Formula & Symmetry & System & Functional & Remark & Result \\
\hline
clean (0001) surface of ruthenium & - & HfCl4 adsorbed on a full inhibitor layer of pivalic acid (bound by tBuCOOH → C5H9O2* + ½ H2; 3.8 per nm²), less one molecule per cell,, simulation cell cross-section 1.57 nm² & rev-vdW-DF2//r2SCAN+rVV10 & not checked against measurements; it binds more strongly between the inhibitors & energy change on adsorption of the intact molecule (negative if bound) -0.45 eV \\
Rb2Zn5Sb4 & Cmcm & r2SCAN structure, axes b < a < c & r²SCAN & without dispersion, so weakly bound layers or chains may lie too far apart; its Fermi surface is small, so slight doping could change this greatly; it has a gap, or nearly one, in some functional, so may be no metal & ρ₀λ product along a (constant mean free path approximation) 411 ×10⁻¹⁶ Ω m²; ρ₀λ product along b (constant mean free path approximation) 940 ×10⁻¹⁶ Ω m²; resistivity–mean free path product for transport along c, constant-λ approximation 654 ×10⁻¹⁶ Ω m²; ρ×λ figure of merit (constant mean free path, from the isotropic average of the conductivity tensor) 597 ×10⁻¹⁶ Ω m² \\